DFT results

Within DFT-r2SCAN, a neutral Ge-site vacancy in ordered TiPtGe0.5Si0.5 (R3m) (supercell size: 24 atoms) is found to have a mean outward shift of the defect site's first shell of neighbours of 0.036 Å and a largest shift of a host atom of 0.066 Å.
A neutral Hg-site vacancy (site 1 of 2) in ordered Hg0.4Zn0.6S (Cm) (supercell size: 30 atoms) was studied in DFT-PBEsol, where its mean outward shift of the defect site's first shell of neighbours equals -0.280 Å and its largest shift of a host atom equals 0.375 Å.
A neutral C-site vacancy (next to 1 Nb, 1 Ta and 4 Ti) in TiTaNbC3 (I4mm) (supercell size: 30 atoms) was studied in DFT-r2SCAN, where its mean outward shift of the defect site's first shell of neighbours equals 0.126 Å and its largest shift of a host atom equals 0.161 Å.
A neutral O-site vacancy in Al2O3 (aluminum(III) oxide) (R-3) (supercell size: 40 atoms) was studied in DFT-PBEsol, where its mean outward shift of the defect site's first shell of neighbours equals -0.032 Å and its largest shift of a host atom equals 0.160 Å.
Within DFT-PBEsol, a neutral O-site vacancy (next to 3 Sn) in ordered Sn0.75Si0.25O2 (Cmmm) (supercell size: 24 atoms) is found to have a mean outward shift of the defect site's first shell of neighbours of -0.105 Å and a largest shift of a host atom of 0.185 Å.
A neutral W-site vacancy (site 1 of 2) in ordered Ta0.5Nb0.5WC2 (P3m1) (supercell size: 32 atoms) was studied in DFT-PBEsol, where its mean outward shift of the defect site's first shell of neighbours equals -0.018 Å and its largest shift of a host atom equals 0.132 Å.
Within DFT-PBEsol, a neutral Sb vacancy in ScPdSb (Imm2) (under +0.75% of biaxial strain in the (110) plane (on the ordered crystal's own axes), 24-atom cell) is found to have a mean outward shift of the defect site's first shell of neighbours of 0.065 Å and a largest shift of a host atom of 0.080 Å.
Within DFT-r2SCAN, a neutral As-site vacancy (site 1 of 4) in ordered GaP0.2As0.8 (Cm) (supercell size: 30 atoms) is found to have a mean outward shift of the defect site's first shell of neighbours of -0.205 Å and a largest shift of a host atom of 0.723 Å.
A neutral P-on-B antisite in GaBP2 (R3m) (28-atom cell) was studied in DFT-r2SCAN, where its mean outward shift of the defect site's first shell of neighbours equals 0.271 Å and its largest shift of a host atom equals 0.375 Å.
A neutral Sn-site vacancy in HfSn2GeO8 (Immm) (supercell size: 24 atoms) was studied in DFT-PBEsol, where its mean outward shift of the defect site's first shell of neighbours equals 0.163 Å and its largest shift of a host atom equals 0.559 Å.
A neutral As-site vacancy (site 1 of 6) in ordered In0.5Al0.5As (P1) (supercell size: 24 atoms) was studied in DFT-r2SCAN, where its mean outward shift of the defect site's first shell of neighbours equals -0.080 Å and its largest shift of a host atom equals 0.793 Å.
Within DFT-PBE, a neutral Zn-site vacancy (site 2 of 2) in ordered Cd0.375Hg0.125Zn0.5Se (R3m) (supercell size: 32 atoms) is found to have a mean outward shift of the defect site's first shell of neighbours of -0.065 Å and a largest shift of a host atom of 0.299 Å.
Neutral antisite Ga on the Te sublattice (next to 3 In) in ordered In0.75Ga0.25Te0.5Se0.5 (P3m1) (supercell size: 32 atoms) was studied in PBE+D3(BJ), where its mean outward shift of the defect site's first shell of neighbours equals -0.381 Å and its largest shift of a host atom equals 0.388 Å.
Within DFT-r2SCAN, a neutral Sc vacancy (site 1 of 2) in Y2Sc3InN6 (C2/m) (24-atom cell) is found to have a mean outward shift of the defect site's first shell of neighbours of 0.160 Å and a largest shift of a host atom of 0.172 Å.
Within DFT-PBE, a neutral Sc-site vacancy (site 2 of 3) in Sc5In2N7 (C2/m) (supercell size: 42 atoms) is found to have a mean outward shift of the defect site's first shell of neighbours of 0.161 Å and a largest shift of a host atom of 0.167 Å.
A neutral O vacancy in ferroelectric LiTaO3 (R3c) (40-atom cell) was studied in DFT-PBEsol, where its mean outward shift of the defect site's first shell of neighbours equals 0.022 Å and its largest shift of a host atom equals 0.114 Å.
Neutral antisite As on the Mg sublattice in MgZn2As2P4 (P-42m) (supercell size: 36 atoms) was studied in DFT-r2SCAN, where its mean outward shift of the defect site's first shell of neighbours equals -0.001 Å and its largest shift of a host atom equals 0.271 Å.
Within DFT-PBEsol, neutral antisite Zr on the Hf sublattice in ordered Zr0.5Hf0.5O2 (P-4m2) (supercell size: 48 atoms) is found to have a mean outward shift of the defect site's first shell of neighbours of 0.017 Å and a largest shift of a host atom of 0.018 Å.
A neutral Si-site vacancy (site 2 of 2) in ordered Ge0.25Si0.75O2 (C2) (supercell size: 24 atoms) was studied in DFT-r2SCAN, where its mean outward shift of the defect site's first shell of neighbours equals -0.221 Å and its largest shift of a host atom equals 0.538 Å.
A neutral S-site vacancy (site 2 of 3) in TaMoS3Se (P3m1) (supercell size: 24 atoms) was studied in PBE+D3(BJ), where its mean outward shift of the defect site's first shell of neighbours equals -0.020 Å and its largest shift of a host atom equals 0.047 Å.
Within DFT-PBE, a neutral Si-site vacancy (site 5 of 5) in GeSi5 (P-1) (supercell size: 24 atoms) (remark: doubtful: the cell, or its vacuum, may be too small for this result) is found to have a mean outward shift of the defect site's first shell of neighbours of 0.202 Å and a largest shift of a host atom of 0.835 Å.
Within DFT-PBE, a neutral Ga-site vacancy in ordered InAl0.5Ga0.5O3 (R3) (supercell size: 40 atoms) is found to have a mean outward shift of the defect site's first shell of neighbours of 0.188 Å and a largest shift of a host atom of 0.313 Å.
Within DFT-r2SCAN, a neutral Ga-site vacancy (site 2 of 5) in InGa5N6 (P3m1) (supercell size: 36 atoms) is found to have a mean outward shift of the defect site's first shell of neighbours of 0.294 Å and a largest shift of a host atom of 0.326 Å.
A neutral Si vacancy (next to 1 Mo, 5 Si and 4 W) in W2MoSi6 (Fmmm) (27-atom cell) was studied in DFT-PBE, where its mean outward shift of the defect site's first shell of neighbours equals -0.008 Å and its largest shift of a host atom equals 0.125 Å.